Computed values

ordered Sn0.25Si0.75O2 (P-4m2, tetragonal) was studied in LAK (remark: doubtful: it includes the strain energy of another functional's geometry), where its energy of mixing from SiO2 and SnO2 in the Fd-3m structure equals 34.55 meV/atom.

Within RPA@r2SCAN, ordered Sn0.5Si0.5O2 (F-43m, cubic) is found to have an energy of mixing from SiO2 and SnO2 in the Fd-3m structure of 13.12 meV/atom.